beta-gallia (No. 12), substitutional Au on the Ga site, at the Ga site with 6 O neighbors (average distance 2.00 Å), spin moment 1 μB in the +1 charge state and 0 μB in the 0 charge state by DD-r²SCAN (remark: such values missed their lab check) => emission FWHM at 0 K for electron capture in charge state +1 0.60 eV
monoclinic HfO2 (P21/c), interstitial W, net spin 0 μB at charge +2 and 1 μB at charge +1 by HISS (remark: the host also self-traps holes; such values missed their lab check) => full width at half maximum of the emission band at 0 K for hole capture at charge +1 0.39 eV
4H-SiC (P63mc), O on C's site next to a vacancy of C, on the hexagonal site of C and the quasi-cubic site of C, net spin 0 μB at charge +2 and 1 μB at charge +1 by DD-r²SCAN (remark: such values missed their lab check) => emission FWHM at 0 K for electron capture in charge state +2 0.41 eV, full width at half maximum of the emission band at 0 K for hole capture at charge +1 0.39 eV
Si (silicon), complex of a substitutional N dopant and a substitutional Sn dopant, μ_tot(q = +1) = 0 μB, μ_tot(q = 0) = 1 μB by HISS (remark: such values missed their lab check) => emission FWHM at 0 K for electron capture in charge state +1 0.06 eV, full width at half maximum of the emission band at 0 K for hole capture at charge 0 0.17 eV